Calculated properties

According to LAK on r2SCAN geometries, an O atom (bonded to 2 In and 1 Zn; 3.82 Å from the defect) at an O vacancy holding one H (charge +1; as H on metal; the missing O was bonded to 4 In; nearest metals In at 2.0 Å, In at 2.3 Å, In at 2.6 Å, In at 2.7 Å and Ga at 3.4 Å) in amorphous In-Ga-Zn-O (In:Ga:Zn = 10:1:1) (remark: such values missed their lab check; a learned potential made the glass) has a C_Q(¹⁷O) of 3.70 MHz. At the LAK on r2SCAN geometries level, an O atom (bonded to 2 Ga and 1 Zn at 1.83 to 1.96 Å) in non-crystalline InGaZnO₄ formed by cooling at 270 kelvin per picosecond (defect-free, quenched sample 3) (remark: such values missed their lab check; a learned potential made the glass) shows a C_Q(¹⁷O) of 4.71 MHz. At the HSE06 on r2SCAN geometries level, an O atom (bonded to 3 In and 1 Ga; 3.22 Å from the defect) at interstitial H (charge -1; as a hydroxyl; nearest metals Ga at 2.5 Å, Zn at 2.7 Å, In at 2.7 Å, Zn at 3.1 Å and In at 3.2 Å) in amorphous In-Ga-Zn-O (In:Ga:Zn = 4:1:1) (remark: such values missed their lab check; a learned potential made the glass; it may ionize in a larger cell; metals trap two of the electrons, and in HSE06 such forms are almost never as stable as charge +1) shows a C_Q(¹⁷O) of -2.68 MHz. At the r2SCAN with semicore states level, an O atom (bonded to 4 In at 2.14 to 2.21 Å) in amorphous In-Ga-Zn-O (In:Ga:Zn = 3:1:1) (defect-free, quenched sample 4) (remark: such values missed their lab check; a learned potential made the glass) shows a C_Q(¹⁷O) of 2.19 MHz. According to DFT (r2SCAN), an O atom (bonded to 3 In and 1 Ga; 3.33 Å from the defect) at interstitial H (charge -1; as a hydroxyl; nearest metals In at 2.6 Å, Ga at 2.6 Å, In at 2.6 Å, Ga at 2.9 Å and Ga at 3.3 Å) in amorphous In-Ga-Zn oxide (In:Ga:Zn = 1:2:1) (remark: such values missed their lab check; a learned potential made the glass; metals trap two of the electrons, and in HSE06 such forms are almost never as stable as charge +1; includes a lasting rearrangement of the glass) has a C_Q(¹⁷O) of 3.88 MHz and an EFG tensor asymmetry of 0.82. At the HSE06 on r2SCAN geometries level, an O atom (bonded to 4 Ga; 3.10 Å from the defect) at interstitial H (charge +1; as a hydroxyl; nearest metals Ga at 2.3 Å, Ga at 2.4 Å, Zn at 2.4 Å, Ga at 2.7 Å and Ga at 2.8 Å) in amorphous Ga-Zn oxide (Ga:Zn = 5:1) (remark: such values missed their lab check; a learned potential made the glass) shows a C_Q(¹⁷O) of 2.73 MHz. According to LAK on r2SCAN geometries, an O atom (bonded to 2 In and 1 Ga; 2.89 Å from the defect) at an O vacancy holding two H (charge +2; as one H on metal and a hydroxyl; the missing O was bonded to 3 In; nearest metals In at 2.1 Å, In at 2.5 Å, Zn at 2.8 Å, In at 2.9 Å and Zn at 3.4 Å) in amorphous In-Ga-Zn oxide (In:Ga:Zn = 4:2:3) (remark: such values missed their lab check; a learned potential made the glass) has a C_Q(¹⁷O) of 4.71 MHz. According to DFT (r2SCAN), an O atom (bonded to 2 In, 1 Ga and 1 Zn; 2.97 Å from the defect) at an O vacancy (charge 0; the missing O was bonded to 1 In, 1 Ga and 2 Zn; nearest metals In at 1.5 Å, Zn at 2.2 Å, Zn at 2.3 Å, Ga at 2.7 Å and Zn at 3.5 Å) in amorphous In-Ga-Zn-O (In:Ga:Zn = 1:1:2) (remark: such values missed their lab check; a learned potential made the glass) has a C_Q(¹⁷O) of -4.07 MHz and an EFG tensor asymmetry of 0.47. At the HSE06 on r2SCAN geometries level, an O atom (bonded to 1 Ga and 3 Zn at 1.81 to 2.06 Å) in amorphous gallium-zinc oxide (1:5 Ga:Zn) (defect-free, quenched sample 1) (remark: such values missed their lab check; a learned potential made the glass) shows a C_Q(¹⁷O) of 4.00 MHz. According to LAK on r2SCAN geometries, an O atom (bonded to 3 Ga; 3.73 Å from the defect) at an O vacancy (charge +2; the missing O was bonded to 1 In and 2 Ga; nearest metals Ga at 2.2 Å, In at 2.3 Å, Ga at 2.4 Å, Ga at 3.4 Å and Zn at 3.5 Å) in amorphous In-Ga-Zn oxide (In:Ga:Zn = 2:3:1) (remark: such values missed their lab check; a learned potential made the glass) has a C_Q(¹⁷O) of 4.55 MHz. According to LAK on r2SCAN geometries, an O atom (bonded to 1 In, 1 Ga and 1 Zn; 2.80 Å from the defect) at interstitial H (charge +1; as a hydroxyl; nearest metals Zn at 2.5 Å, Zn at 2.5 Å, Zn at 2.5 Å, In at 2.6 Å and In at 2.7 Å) in amorphous In-Ga-Zn-O (In:Ga:Zn = 2:1:2) (remark: such values missed their lab check; a learned potential made the glass; the structure isn't a minimum in HSE06) has a C_Q(¹⁷O) of 3.80 MHz. According to LAK on r2SCAN geometries, an O atom (bonded to 2 In and 1 Ga; to 2 In and 2 Ga without the defect; 3.37 Å from the defect) at interstitial H (charge +1; as a hydroxyl; nearest metals Ga at 2.4 Å, Zn at 2.5 Å, Ga at 3.1 Å, In at 3.2 Å and Zn at 3.7 Å) in amorphous In-Ga-Zn-O (In:Ga:Zn = 3:2:1) (remark: such values missed their lab check; a learned potential made the glass) has a C_Q(¹⁷O) of 3.17 MHz. At the DFT (r2SCAN) level, an O atom (bonded to 3 In and 1 Zn; 2.74 Å from the defect) at an O vacancy holding one H (charge -1; as H on metal; the missing O was bonded to 3 In; nearest metals In at 2.0 Å, In at 2.0 Å, In at 2.2 Å, In at 3.3 Å and In at 3.8 Å) in amorphous indium-zinc oxide (2:1 In:Zn) (remark: such values missed their lab check; a learned potential made the glass; the structure isn't a minimum in HSE06; it may ionize in a larger cell; metals trap two of the electrons, and in HSE06 such forms are almost never as stable as charge +1; includes a lasting rearrangement of the glass) shows a C_Q(¹⁷O) of 2.79 MHz and an EFG tensor asymmetry of 0.59. According to r2SCAN with semicore states, an O atom (bonded to 3 In at 2.07 to 2.13 Å) in In₂O₃ in the amorphous phase (defect-free, quenched sample 1) (remark: such values missed their lab check; a learned potential made the glass) has a C_Q(¹⁷O) of 3.88 MHz. At the LAK on r2SCAN geometries level, an O atom (bonded to 3 Ga; 3.06 Å from the defect) at interstitial H (charge -1; as a hydroxyl; nearest metals Ga at 2.4 Å, Ga at 2.6 Å, Ga at 2.7 Å, Ga at 2.8 Å and Ga at 2.9 Å) in Ga₂O₃ in the amorphous phase (remark: such values missed their lab check; a learned potential made the glass; metals trap two of the electrons, and in HSE06 such forms are almost never as stable as charge +1; includes a lasting rearrangement of the glass) shows a C_Q(¹⁷O) of 5.80 MHz. At the DFT (r2SCAN) level, an O atom (of a hydroxyl; neighbours In at 2.23 Å (which has 5 O), In at 2.27 Å (6 O), In at 2.43 Å (6 O); H at 0.980 Å; 0.98 Å from the defect) at an O vacancy holding two H (charge +2; as one H on metal and a hydroxyl; the missing O was bonded to 2 In and 1 Ga; nearest metals Ga at 1.9 Å, In at 2.3 Å, In at 2.3 Å, Ga at 3.6 Å and In at 3.7 Å) in amorphous In-Ga oxide (In:Ga = 1:1) (remark: such values missed their lab check; a learned potential made the glass) shows a C_Q(¹⁷O) of -5.15 MHz and an EFG tensor asymmetry of 0.78.